According to PET-OMat-S (machine-learned potential), In₂AlGaNSb₃ (No. 25) has a volume of 27.3 Å³/atom. According to DFT-r2SCAN, Zn₅Hg₂S₆Se (No. 44) has a volume of 21.7 Å³/atom. According to DFT-PBEsol, Sc2PdZn (Immm) has a volume of 17.7 Å³/atom. At the DFT (LDA) level, BeZn₃SeTeS₂ (No. 25) shows a volume of 19.8 Å³/atom. At the DFT (LDA) level, ZnHfN₂ (No. 141) shows a volume of 10.8 Å³/atom. At the PET-MAD-S 1.6 (machine-learned potential) level, ilmenite-type SnTiO₃ shows a volume of 15.8 Å³/atom. At the DFT-r2SCAN level, PdAlTe4 (C2/m) (-1.6% biaxial strain in the (001) plane) shows a volume of 26.2 Å³/atom. According to DFT-PBEsol, Li₂SnGeSe₃S (No. 8) has a volume of 22.8 Å³/atom. According to DFT-r2SCAN, Be₃Mn₃Se₄Te₂ (No. 156) (remark: not the ground state) has a volume of 23.0 Å³/atom. According to DFT-HSE06, Y₂Sc₂Se₃S (No. 6) (-3% (001) biaxial strain) has a volume of 20.6 Å³/atom. According to DFT-r2SCAN, Al₃BSb₄ (No. 25) has a volume of 26.4 Å³/atom. According to DFT-r2SCAN, Hg₂Zn₃S₅ (No. 160) (-1% uniaxial deformation along [112̄0]) has a volume of 21.9 Å³/atom. At the DFT-r2SCAN level, Ta₅NbN₆ (No. 174) shows a volume of 11.4 Å³/atom. According to DFT-PBEsol, YPt₂Zn (No. 123) has a volume of 17.1 Å³/atom. According to rev-vdW-DF2, MnFe2Al3 (P4/mmm) has a volume of 12.0 Å³/atom. According to DFT-r2SCAN, Ca₄AsS₂Cl (No. 139) has a volume of 24.4 Å³/atom.